Calculated properties

orthorhombic SiC (silicon carbide) in Pnnm was studied in SevenNet-l3i5 (machine-learned potential), where its lowest zone-centre optic mode frequency (negative when imaginary) equals 215.5 1/cm.
Within DFT-PBEsol, orthorhombic TiTaO4 (titanium tantalum oxide) in Cmmm is found to have a formation energy from the elements of -2.96 eV atom⁻¹.